compound & space group & case & theory & remark & result \\
\hline
reaction AlH(acac)* → Al(acac)* + H* on Al/Ir-terminated IrAl(110) & - & acac: acetylacetonate & rev-vdW-DF2 & this method missed its lab check; a bond is so stretched that an adsorbate may be little more than its pieces & intrinsic activation energy of the surface step, from the adsorbed reactant 0.18 eV \\
gaseous n-C3F7OCF=CF2 & - & name: perfluoro(propyl vinyl ether) & binary-encounter-Bethe (BEB) theory on Hartree-Fock orbitals with an ωB97M-V threshold & - & maximum total ionisation cross section by electron impact 16.6 Å² \\
the aqueous cleavage of the Ge-Si bond of Ge(OH)3-SiH3 (a cluster model of SiGe) by F⁻ & - & 3 further explicit waters, etchant at 1 mol/L, associative path & ωB97M-V/SMD//B3LYP-D4 & this method missed its lab check; the change with temperature is unreliable; ωB97M-V's barriers for Ge and SiGe are far above those from measured etch rates & ΔG‡ at 80 °C (maximum rise in G from the reactants or any prior minimum) 152.5 kJ/mol; log₁₀(k$_{TST}$/s⁻¹) per bond (80 °C, [etchant] = 1 M) -9.7 \\
amorphous InGaZnO4 of low density (5.53 g/cm³) & - & O atom (bonded to 2 In and 1 Zn; 3.96 Å from the defect) at an O vacancy holding one H (charge -1; as H on metal; the missing O was bonded to 3 In and 1 Zn; nearest metals In at 1.7 Å, Zn at 2.0 Å, In at 2.5 Å, In at 2.7 Å and In at 2.8 Å) & LAK on r2SCAN geometries & such values missed their lab check; a learned potential made the glass; it may ionize in a larger cell; metals trap two of the electrons, and in HSE06 such forms are almost never as stable as charge +1 & nuclear quadrupole coupling constant C_Q of ¹⁷O 4.56 MHz \\
uncovered (110) surface of SnO$_2$ in the rutile structure & - & reaction Sn* + NbF5(g) → [1 Nb in Sn's place, with 1 F adsorbed]* + SnF4(g) at a top Sn atom (originally bonded to 5 O), 1.29 nm² cell & RPBE//r2SCAN+rVV10 & not checked against measurements; sensitive to the slab's thickness & energy of reaction for the conversion 0.69 eV \\
the gas-phase ligand exchange MoO2F2 + Al(C2H5)3 → MoO2(C2H5)F + Al(C2H5)2F & - & - & PW6B95-D3(BJ)//ωB97X-D3(BJ) & not checked against measurements & enthalpy change from reactants to products at 298 K -91.0 kJ/mol \\
gaseous nBuSH & - & name: 1-butanethiol & binary-encounter-Bethe (BEB) theory on Hartree-Fock orbitals with an ωB97M-V threshold & - & maximum total ionisation cross section by electron impact 14.6 Å² \\
thermal ALD of Ru on Ru(0001) from Ru(acac)2(CO)2, then (CH3)3CNH2 & - & doses: 10 Pa for 2 s then 100 Pa for 10 s, with 5 s purges, acac: acetylacetonate & a mean-field microkinetic model on rev-vdW-DF2 (worse than guessing on published processes) & this model missed its lab check; the model has no sink for the precursor's carbon, so any that stays limits growth; no growth of Ru, with solid C favoured; that may be false, as this functional puts deposition too far uphill & net growth per cycle (GPC) of Ru at 100 °C 0.00 atoms/nm²; net growth per cycle (GPC) of Ru at 200 °C 0.00 atoms/nm²; net growth per cycle (GPC) of Ru at 300 °C 0.00 atoms/nm²; net growth per cycle (GPC) of Ru at 400 °C 0.00 atoms/nm² \\
amorphous Y$_2$O$_3$/amorphous SiO$_2$ heterostructure & - & Y atom (bonded to 6 O at 2.13 to 2.67 Å; 0.5 Å into the amorphous Y2O3 from the interface) in a stack & r2SCAN ΔSCF on HSE06 geometries & atoms' shifts narrowly missed their lab check; one small model of the interface & Y 3d core-electron binding energy shift (ΔCEBE), with the a-Y$_2$O$_3$ interior average set to zero 0.94 eV \\
adsorbate-free c(4×4)β GaAs(001) & - & reaction AsH3(g) → AsH2* + H* (dissociative adsorption) at the two atoms of one dimer (bare As and bare As), the dimer is the middle one of its block, 1.28 nm² cell & r2SCAN+rVV10 & other bonds change too & bond distance of the new As-As bond in the product state 2.54 Å; bond distance of the new H-As bond in the product state 1.51 Å \\
amorphous 1:1:2 indium-gallium-zinc oxide & - & Ga atom (neighbours O at 1.81, 1.88 and 1.88 Å; H at 1.56 Å; nearest metal Zn at 2.71 Å; 1.56 Å from the defect) at interstitial H (charge -1; as H on metal; nearest metals Ga at 1.6 Å, Zn at 1.9 Å, Zn at 2.3 Å, In at 3.0 Å and Zn at 3.2 Å) & HSE06 ΔSCF on r2SCAN geometries & not checked against measurements; a learned potential made the glass; usually not the lowest form at this charge; includes a lasting rearrangement of the glass; without the cell's charged background, about 0.2 eV higher per unit of positive charge & ΔBE(Ga 2p) relative to the Ga mean in the defect-free film 0.20 eV \\
Zr & P6$_3$/mmc, #194 & shear displacement of 1/3[1-100] across the (0001) slip plane, under 2% tensile biaxial strain in the plane & LDA on r2SCAN geometries & not checked against measurements & γ$_{us}$ (normal relaxation only) 243 mJ/m²; generalised stacking fault energy at complete slip, with relaxation restricted to the normal direction 200 mJ/m² \\
B4 ZnO & - & Ni incorporated on the Zn sublattice (NiZn), charge +1, spin 3/2, about C3v symmetry, nucleus: Ni with 4 O at 1.86 to 1.87 Å, part of the defect and with the most spin & PBEsol on HSE06 geometries & transition-metal guests' couplings missed their lab check; the orbital term is left out, and may be large & ⁶¹Ni anisotropic hyperfine coupling (A$_∥$ − A$_{iso}$)/2 1.17 MHz \\
Rh thermal ALD process [RhCl(CO)$_2$]2/HCHO on Rh(111) & - & doses: 10 Pa for 2 s then 100 Pa for 10 s, with 5 s purges & a mean-field microkinetic model on rev-vdW-DF2 (worse than guessing on published processes) & this model missed its lab check; the model has no sink for the precursor's carbon, so any that stays limits growth; the film may be impure & lower bound of the atomic layer deposition temperature window, scanned over 50–400 °C 125 °C \\
SiO$_2$(101) surface (α-cristobalite) bearing 4.9 OH/nm² as single silanols & - & reaction O-SiMe2(NMe2)* + H → O-SiMe2(NMeCH2)* + H2 (hydrogen abstraction by a radical; following O-H* + SiMe2(NMe2)2 → O-SiMe2(NMe2)* + HNMe2; the grafted Si is bonded to one O of the surface), 1.63 nm² cell & rev-vdW-DF2//r2SCAN+rVV10 & not checked against measurements & adsorption energy before reaction, E(adsorbed) − E(separated) -0.07 eV; E$_{rxn}$ (separated products vs. separated reactants) -0.51 eV; reaction energy ΔE, separated reactants → adsorbed products (before desorption) -0.55 eV; desorption energy of the volatile product 0.04 eV \\
Ce in place of Hf at the 180° domain wall on (010) in polar orthorhombic (Pca21) Hf0.5Zr0.5O2 & - & with the tetragonal pattern reversed and the polar layers in register, which is locally Pbca, cations ordered in planes that alternate along c, charge 0, defect at (0, 0, 0) of the non-polar parent's cell, one defect per 53 Å² of wall & r2SCAN on r2SCAN+rVV10 geometries & not checked against measurements & defect-to-DW binding energy (positive means attraction) 0.017 eV; magnitude of ΔE between the domains on either side of the wall 0.000 eV \\